Computed values

crystal  space group  functional  remark  result  experiment
Ag(100)|MgO|NiO|ZnO at −2% strain  -  VASP (PBE+U)  -  work function 3.42 eV; ordering energy 61.3 meV; work of separation (WoS) 0.321 J/m²  -
NbAs2  C2/m, No. 12  r2SCAN+rVV10  -  formation enthalpy -0.64 eV/atom  -
ZnIn2Se4  I-4, No. 82  HSE06  -  computed bandgap 1.95 eV  band gap 1.74 eV (thiogallate, 300 K, indirect, optical)
GaAs doped to 10^17.4 cm⁻³ with zinc and grown at 520 °C with the anion chemical potential a fraction 0.5 of the way from the anion-poor to the anion-rich limit  -  VASP (PBEsol)  in holes, at the solubility limit  common logarithm of the doping limit per cubic centimetre 20.31  -